When a K atom occupying a C lattice site in 4H-silicon carbide (Wyckoff 2b site, 4-fold coordinated by Si, mean neighbour distance 1.88 Å) is calculated with HSE06 (remark: a lower state may be missing), the E_ZPL (electron capture, initial charge +2) is 1.70 eV, the relaxation energy for electron capture in charge state +2 is 0.22 eV, the avg. phonon energy (e⁻ capture at q = +2) is 85 meV, the lower bound on the Huang–Rhys factor S for electron capture in charge state +2 is 2.6, the configuration-coordinate crossing-point barrier for electron capture by the +2 charge state is 2.50 eV and the free-to-bound emission peak (radiative electron capture, initial q = +2) is 1.48 eV.

We ran r2SCAN with HSE06 band edges on a N interstitial defect in C-type dysprosium oxide (remark: a lower state may be missing) and found that its ZPL (h⁺ capture at q = -1) is 2.91 eV, its relaxation energy E_rel (hole capture, initial charge -1) is 1.19 eV, its ⟨ħω⟩ (h⁺ capture, initial q = -1) is 66 meV, its lower-bound estimate of the Huang–Rhys parameter S for hole trapping in charge state -1 is 18.2, its classical nonradiative hole-trapping barrier (defect charge -1 before capture) is 0.62 eV and its emission bandwidth at room temperature for hole capture by a center of charge -1 is 0.71 eV.

We ran HSE06 on a Ti atom occupying an Al lattice site in ordered Ga0.125Al0.875N [Cm, No. 8] (ordered compound, not a random alloy, Wyckoff site 4b, 4 × N at d_avg = 1.89 Å) (remark: this method missed its lab check on levels) and found that its ZPL (h⁺ capture at q = 0) is 3.51 eV, its relaxation energy E_rel (hole capture, initial charge 0) is 0.79 eV, its ⟨ħω⟩ (h⁺ capture, initial q = 0) is 86 meV, its lower-bound estimate of the Huang–Rhys parameter S for hole trapping in charge state 0 is 9.1, its classical nonradiative hole-trapping barrier (defect charge 0 before capture) is 2.35 eV and its PL peak position for radiative hole capture by the 0 charge state is 2.72 eV.

We ran DD-RSH-CAM on N on O's site in monoclinic ZrO2 [P21/c] (on the 4e site with 3 Zr + 1 O neighbours at a mean 2.21 Å) (remark: a charge may not be stable; this method missed its lab check on levels) and found that its E_ZPL (electron capture, initial charge 0) is 3.49 eV, its relaxation energy for electron capture in charge state 0 is 1.23 eV, its avg. phonon energy (e⁻ capture at q = 0) is 56 meV, its lower bound on the Huang–Rhys factor S for electron capture in charge state 0 is 22.1, its configuration-coordinate crossing-point barrier for electron capture by the 0 charge state is 1.04 eV and its free-to-bound emission peak (radiative electron capture, initial q = 0) is 2.26 eV.

We ran HSE06 on a H interstitial defect in 3R-molybdenum disulfide [R3m, No. 160] (remark: a lower state may be missing; a charge may not be stable; not checked against measurements) and found that its ZPL (h⁺ capture at q = 0) is 0.93 eV and its relaxation energy E_rel (hole capture, initial charge 0) is 0.67 eV.

We ran r2SCAN+rVV10 with HSE06 band edges on Ni on Cd's site in wurtzite CdS [P63mc] (remark: this method missed its lab check on levels) and found that its E_ZPL (electron capture, initial charge +1) is 1.77 eV, its relaxation energy for electron capture in charge state +1 is 0.30 eV, its avg. phonon energy (e⁻ capture at q = +1) is 32 meV, its lower bound on the Huang–Rhys factor S for electron capture in charge state +1 is 9.3, its configuration-coordinate crossing-point barrier for electron capture by the +1 charge state is 1.79 eV and its emission FWHM at room temperature for electron capture in charge state +1 is 0.31 eV.

When a Se atom occupying a N lattice site in h-boron nitride [P63/mmc, No. 194] is calculated with HSE06 (remark: this method missed its lab check on levels), the ZPL (h⁺ capture at q = 0) is 3.89 eV, the relaxation energy E_rel (hole capture, initial charge 0) is 0.61 eV, the ⟨ħω⟩ (h⁺ capture, initial q = 0) is 95 meV, the lower-bound estimate of the Huang–Rhys parameter S for hole trapping in charge state 0 is 6.4, the classical nonradiative hole-trapping barrier (defect charge 0 before capture) is 4.45 eV and the PL peak position for radiative hole capture by the 0 charge state is 3.28 eV.

We ran r2SCAN with HSE06 band edges on a C atom occupying a Ti lattice site in anatase (titanium dioxide) and found that its E_ZPL (electron capture, initial charge +1) is 2.78 eV, its relaxation energy for electron capture in charge state +1 is 1.11 eV, its avg. phonon energy (e⁻ capture at q = +1) is 64 meV, its lower bound on the Huang–Rhys factor S for electron capture in charge state +1 is 17.4, its configuration-coordinate crossing-point barrier for electron capture by the +1 charge state is 0.63 eV and its emission FWHM at room temperature for electron capture in charge state +1 is 0.68 eV.

We ran r2SCAN+rVV10 with HSE06 band edges on a Ta atom occupying an In lattice site in ordered In0.75Al0.25As [P-43m, No. 215] (chemically ordered alloy) and found that its E_ZPL (electron capture, initial charge +2) is 0.65 eV, its relaxation energy for electron capture in charge state +2 is 0.09 eV and its emission FWHM at room temperature for electron capture in charge state +2 is 0.16 eV.

We ran r2SCAN+rVV10 with HSE06 band edges on a Si atom occupying a Te lattice site in zinc-blende ZnTe and found that its E_ZPL (electron capture, initial charge -1) is 1.18 eV, its relaxation energy for electron capture in charge state -1 is 0.23 eV, its avg. phonon energy (e⁻ capture at q = -1) is 26 meV, its lower bound on the Huang–Rhys factor S for electron capture in charge state -1 is 8.9, its configuration-coordinate crossing-point barrier for electron capture by the -1 charge state is 0.97 eV and its emission FWHM at room temperature for electron capture in charge state -1 is 0.27 eV.

When a C atom occupying an Y lattice site in cubic yttrium oxide (24d Wyckoff site with 6 oxygen neighbors, average site–O distance 2.28 Å) is calculated with HSE06 (remark: a charge may not be stable; this method missed its lab check on levels), the ZPL (h⁺ capture at q = -2) is 5.20 eV, the relaxation energy E_rel (hole capture, initial charge -2) is 1.51 eV, the ⟨ħω⟩ (h⁺ capture, initial q = -2) is 100 meV, the lower-bound estimate of the Huang–Rhys parameter S for hole trapping in charge state -2 is 15.2, the classical nonradiative hole-trapping barrier (defect charge -2 before capture) is 2.26 eV and the PL peak position for radiative hole capture by the -2 charge state is 3.69 eV.

We ran r2SCAN with HSE06 band edges on interstitial Cr in rhombohedral BaTiO3 [R3m] (remark: a lower state may be missing) and found that its E_ZPL (electron capture, initial charge +3) is 2.27 eV, its relaxation energy for electron capture in charge state +3 is 0.77 eV, its avg. phonon energy (e⁻ capture at q = +3) is 72 meV, its lower bound on the Huang–Rhys factor S for electron capture in charge state +3 is 10.6, its configuration-coordinate crossing-point barrier for electron capture by the +3 charge state is 0.74 eV and its emission FWHM at room temperature for electron capture in charge state +3 is 0.59 eV.

When a Sb atom occupying a Mg lattice site in rutile magnesium fluoride is calculated with r2SCAN with HSE06 band edges, the ZPL (h⁺ capture at q = 0) is 6.72 eV, the relaxation energy E_rel (hole capture, initial charge 0) is 2.01 eV, the ⟨ħω⟩ (h⁺ capture, initial q = 0) is 50 meV, the lower-bound estimate of the Huang–Rhys parameter S for hole trapping in charge state 0 is 39.9, the classical nonradiative hole-trapping barrier (defect charge 0 before capture) is 2.77 eV and the emission bandwidth at room temperature for hole capture by a center of charge 0 is 0.86 eV.

When a W interstitial defect in ordered Sc0.125Al0.875N [Cm, No. 8] (chemically ordered alloy) is calculated with DD-RSH-CAM (remark: a lower state may be missing; this method missed its lab check on levels), the E_ZPL (electron capture, initial charge +3) is 3.15 eV, the relaxation energy for electron capture in charge state +3 is 0.51 eV, the avg. phonon energy (e⁻ capture at q = +3) is 89 meV, the configuration-coordinate crossing-point barrier for electron capture by the +3 charge state is 3.42 eV, the free-to-bound emission peak (radiative electron capture, initial q = +3) is 2.64 eV and the emission FWHM at room temperature for electron capture in charge state +3 is 0.52 eV.

We ran DD-RSH-CAM on a Cr atom occupying a Ga lattice site in indium gallium zinc oxide [R3m, No. 160] (remark: this method missed its lab check on levels) and found that its E_ZPL (electron capture, initial charge +1) is 2.56 eV, its relaxation energy for electron capture in charge state +1 is 1.55 eV, its avg. phonon energy (e⁻ capture at q = +1) is 88 meV, its lower bound on the Huang–Rhys factor S for electron capture in charge state +1 is 17.7, its configuration-coordinate crossing-point barrier for electron capture by the +1 charge state is 0.17 eV and its free-to-bound emission peak (radiative electron capture, initial q = +1) is 1.01 eV.

When a Cu atom occupying a Si lattice site in α-quartz silica [P3221, No. 154] is calculated with DD-RSH-CAM (remark: this method missed its lab check on levels), the ZPL (h⁺ capture at q = -2) is 6.02 eV, the relaxation energy E_rel (hole capture, initial charge -2) is 1.32 eV, the ⟨ħω⟩ (h⁺ capture, initial q = -2) is 99 meV, the lower-bound estimate of the Huang–Rhys parameter S for hole trapping in charge state -2 is 13.4, the classical nonradiative hole-trapping barrier (defect charge -2 before capture) is 4.17 eV and the PL peak position for radiative hole capture by the -2 charge state is 4.70 eV.